Computed values

[GGA-PBEsol] AlNbW₆ in C2/m, #12: volume = 15.7 Å³/atom
[PBEsol+D3] α-cristobalite GeO₂ in P4₁2₁2, #92, Li-on-Ge substitution, substituted fraction x = 1/8: net spin magnetization integrated over the cell = 1 μ_B, highest spin magnetic moment among all atomic sites = 0.251 μ_B
[HSEsol] C₂F₆O₆S₂Zn in R-3, #148, 2D form, 2L: calculated energy gap = 8.03 eV
[GGA-PBEsol] Ag₃Au₈In₂ in Cmmm, #65, neutral Ag-on-In antisite, 26-site supercell: D(E) averaged from about 0.4 eV below to about 0.4 eV above EF = 0.295 states/eV per atom
[GGA-PBEsol] As₁₂Ga₁₄PbSb₃ in Cm, #8: lattice parameter a = 7.172 angstrom, cell parameter along the b axis = 12.42 angstrom, c = 16.89 angstrom
[MACE-MPA-0 (machine-learned potential)] CdNa₂O₄Ti in I-4, #82, (100) facet, film thickness 7.6 Å: surface formation energy = 0.93 J m-2
[r2SCAN meta-GGA] V3Rh2Pt in P4/mmm, (110) surface, 5.7 Å film: surface formation energy = 2.77 J m-2
[HSE06 hybrid DFT] ZrTaW2C4 in P21/m, (010) surface, 4.7 Å film: D(E) averaged from about 0.2 eV below to about 0.2 eV above EF = 0.300 states/eV per atom
[HISS] CaPS₃ in P2₁/c, #14, Te-on-S substitution (site 3 of 3), substituted fraction x = 1/24 (remark: doubtful: the cell isn't fully relaxed): calculated largest Eg near the Fermi energy = 4.077 eV, calculated energy of the lowest unoccupied state relative to the highest occupied state = 4.077 eV
[r2SCAN meta-GGA] C₄NiSc₃ in Immm, #71: D(E) averaged from about 0.2 eV below to about 0.2 eV above EF = 0.229 states/eV per atom
[HSE06 hybrid DFT] Al₃Pd₂Sc₃Si in P31m, #157, Au-on-Pd substitution, substituted fraction x = 1/12 (remark: doubtful: it includes the strain energy of another functional's geometry): ΔE_sub = 0.72 eV
[HSE06 hybrid DFT] Pb₆S₂SeTe₃ in C2, #5, neutral vacant Te site (site 1 of 3), 36-atom cell, μi = μi(pure element) (remark: doubtful: it includes the strain energy of another functional's geometry): defect formation energy = 2.09 eV
[PBEsol+U] AlF₅V in Immm, #71, (001) facet, film thickness 11.3 Å: electron affinity = 4.25 eV
[r2SCAN meta-GGA] CdCu₂SeSnTe₃ in Cm, #8: lattice parameter a = 8.699 angstrom, cell parameter along the b axis = 8.712 angstrom, c = 7.444 angstrom
[r2SCAN+D3(BJ)-ATM+SOC] A15 Mo₃Si, W-on-Si substitution, substituted fraction x = 1/8: D(E) averaged from about 0.4 eV below to about 0.4 eV above EF = 0.547 states/eV per atom
[GW (G0W0@r2SCAN)] Bi₂CaF₈ in I4/mmm, #139: calculated energy gap = 6.02 eV
[r2SCAN meta-GGA] AuFeGa₂Rh₄ in P4/mmm, #123 (remark: doubtful: it relaxed to a cell whose proportions differ from the given one's by over 8%): volume = 14.1 Å³/atom
[MACE-MPA-0 (machine-learned potential)] AgY₅Zn₂ in Fmmm, #69, Al-on-Zn substitution, substituted fraction x = 1/8: ΔE_sub = -0.16 eV
[r2SCAN meta-GGA] Au7Zn in Fm-3m, Ga substituting for Zn, 1 in 4: D(E) averaged from about 0.4 eV below to about 0.4 eV above EF = 0.303 states/eV per atom
[DFT-LDA] BaO in F-43m, #216: K0 = 59 GPa; vs experiment: BaO (Fm-3m): bulk modulus = 74.06 GPa (298 K, isothermal)
[r2SCAN meta-GGA] AlN₆Sc₄Y in C2/m, #12, neutral vacant N site (site 1 of 4), 36-atom cell, μi = μi(pure element): defect formation energy = 3.62 eV
[r2SCAN meta-GGA] Rh₃Sn₇ in Im-3m, #229: D(E) averaged from about 0.4 eV below to about 0.4 eV above EF = 0.356 states/eV per atom
[HSE06 hybrid DFT] AgBaMg in P4/nmm, #129, (100) facet, film thickness 9.4 Å (remark: doubtful: it includes the strain energy of another functional's geometry): surface formation energy = 0.48 J m-2
[GGA-PBEsol] Ba2LuScAu2Te6 in C2/m: calculated density = 7.752 g/cm3, average nearest-neighbor distance = 2.897 angstrom, lattice parameter a = 14.65 angstrom, cell parameter along the b axis = 4.354 angstrom, c = 11.11 angstrom, conventional unit-cell parameter β = 90.79 deg